Simulation summary

With r2SCAN, we obtain for Ir2NbGa (I4/mmm, #139) a heat of formation of -0.62 eV/atom.

With PBEsol, we obtain for LiCu9Zn7Al2 (R3m, #160) a heat of formation of -0.14 eV/atom.

With r2SCAN+rVV10, we obtain for RbIF2 (Pa-3, #205) a heat of formation of -1.97 eV/atom.

Calculations on YSc2Zr2Si3 (Cmcm, #63) with r2SCAN yield a heat of formation of -0.80 eV/atom.

Calculations on LaZn2In4 (Cmmm, #65) with PBEsol yield a heat of formation of -0.21 eV/atom.

With r2SCAN, we obtain for Sc2Ti2O7 (C2/m, #12) a heat of formation of -3.54 eV/atom.

Calculations on KBa4Nb3S12 (P-1, #2) with r2SCAN+rVV10 yield a heat of formation of -1.71 eV/atom.

With r2SCAN, we obtain for ThUB24 (P4/mmm, #123) a heat of formation of -0.26 eV/atom.

Calculations on BaCu2Sb4 (I4/mmm) with r2SCAN yield a heat of formation of -0.24 eV/atom.

Calculations on PtTeICl (P21/m, #11) with optB86b-vdW yield a heat of formation of -0.45 eV/atom.

With r2SCAN+rVV10, we obtain for LiCu2VS4 (P-42m, #111) a heat of formation of -0.88 eV/atom.

Calculations on Li2Hg2In (P4/mbm) with r2SCAN yield a heat of formation of -0.32 eV/atom.

With PBEsol, we obtain for BaB2C5 (C2, #5) a heat of formation of -0.20 eV/atom.

Calculations on AsTeCl (C2/m, #12) with r2SCAN+rVV10 yield a heat of formation of -0.38 eV/atom.

Calculations on In4GeO4 (I-4) with r2SCAN yield a heat of formation of -1.11 eV/atom.

With r2SCAN, we obtain for BeGeN2 (I-42d) a heat of formation of -0.76 eV/atom.

With r2SCAN, we obtain for In2TeSe2 (P3m1, #156) a heat of formation of -0.59 eV/atom.

Calculations on Lu2In (P63/mmc) with r2SCAN yield a heat of formation of -0.41 eV/atom.

Calculations on SrLa2Pb2As4 (P-3m1, #164) with r2SCAN+rVV10 yield a heat of formation of -1.14 eV/atom.

In experiments on Na2W4O13 (P-1), the formation enthalpy is -4146 kJ/mol, or -2.262 eV/atom. Calculations on Na2W4O13 (C2, #5) with r2SCAN yield a heat of formation of -2.33 eV/atom.

With r2SCAN, we obtain for orthorhombic PbHfO3 (Pbam, #55) a heat of formation of -2.76 eV/atom.

With r2SCAN, we obtain for BaCu2Te2 (Pnma, #62) a heat of formation of -0.86 eV/atom.

With r2SCAN, we obtain for LiIrPtIn4 (P4/mmm, #123) a heat of formation of -0.50 eV/atom.

With r2SCAN, we obtain for LuPt2 (Imma, #74) a heat of formation of -1.06 eV/atom.